Simulation summary

When Ti5NbO12 (C2/m) is calculated with HSE06, the sizes of the largest moments within atomic spheres (Ti) is 0.20 μB and the sizes of the largest moments within atomic spheres (Nb) is 0.10 μB.
When Fr3OsO4 (I4/mmm) is calculated with HSE06, the sizes of the largest moments within atomic spheres (Os) is 0.35 μB and the sizes of the largest moments within atomic spheres (O) is 0.21 μB.
We ran HSE06 on Sr3Cu2O4I2 (I4/mmm) and found that its sizes of the largest moments within atomic spheres (Cu) is 0.66 μB.
When LiSm2IrO6 (P21/c) is calculated with HSE06 (remark: 4f moments left out), the sizes of the largest moments within atomic spheres (Ir) is 0.89 μB and the sizes of the largest moments within atomic spheres (O) is 0.18 μB.
We ran HSE06 on Ba3FeSn2O9 (P-3m1) and found that its sizes of the largest moments within atomic spheres (Fe) is 3.70 μB.
We ran HSE06 on Ag3ZrBr8 (R-3m) and found that its sizes of the largest moments within atomic spheres (Br) is 0.17 μB and its sizes of the largest moments within atomic spheres (Ag) is 0.11 μB.
We ran HSE06 on Rb2CdCrCl6 (I4/mmm) and found that its sizes of the largest moments within atomic spheres (Cr) is 3.44 μB.
When Ca3NiTiO6 (R-3c) is calculated with HSE06, the sizes of the largest moments within atomic spheres (Ni) is 1.70 μB.
When Ba2Y2CuPtO8 (Pnma) is calculated with HSE06, the sizes of the largest moments within atomic spheres (Cu) is 0.73 μB.
When RbCrReO6 (C2) is calculated with HSE06, the sizes of the largest moments within atomic spheres (Cr) is 1.71 μB.
When LiMo3O4(PO4)3 (P-1) is calculated with HSE06, the sizes of the largest moments within atomic spheres (Mo) is 0.41 μB.
We ran HSE06 on AgPb3Br6Cl2 (C2/m) and found that its sizes of the largest moments within atomic spheres (Ag) is 0.30 μB and its sizes of the largest moments within atomic spheres (Br) is 0.15 μB.
We ran HSE06 on ZnNi4O5 (Immm) and found that its sizes of the largest moments within atomic spheres (Ni) is 1.69 μB.
When Cu2MnPaO6 (P1) is calculated with HSE06, the sizes of the largest moments within atomic spheres (Mn) is 3.31 μB, the sizes of the largest moments within atomic spheres (Cu) is 0.73 μB and the sizes of the largest moments within atomic spheres (O) is 0.10 μB.
We ran HSE06 on tricobalt tetrasulfide (C2/m) and found that its sizes of the largest moments within atomic spheres (Co) is 1.01 μB.
We ran HSE06 on SrAc3Fe4O12 (Amm2) and found that its sizes of the largest moments within atomic spheres (Fe) is 3.85 μB and its sizes of the largest moments within atomic spheres (O) is 0.12 μB.
We ran HSE06 on Cs2CuF4 (I4/mmm) and found that its sizes of the largest moments within atomic spheres (Cu) is 0.78 μB.
We ran HSE06 on K3Ti8O17 (Cm) and found that its sizes of the largest moments within atomic spheres (Ti) is 0.59 μB.
We ran HSE06 on cobalt metaphosphate (C2/c) and found that its sizes of the largest moments within atomic spheres (Co) is 2.65 μB.
When CaMnInCl5 (C2/c) is calculated with HSE06, the sizes of the largest moments within atomic spheres (Mn) is 4.36 μB.
We ran HSE06 on C12H12Br2CuN2 (C2/c) and found that its sizes of the largest moments within atomic spheres (Cu) is 0.66 μB.
When Na4LiFeF8 (Cmmm) is calculated with HSE06, the sizes of the largest moments within atomic spheres (Fe) is 4.11 μB.
When BaNiF5 (Immm) is calculated with HSE06, the sizes of the largest moments within atomic spheres (Ni) is 0.86 μB.
When K3Zn2FeF9 (C2/m) is calculated with HSE06, the sizes of the largest moments within atomic spheres (Fe) is 3.48 μB.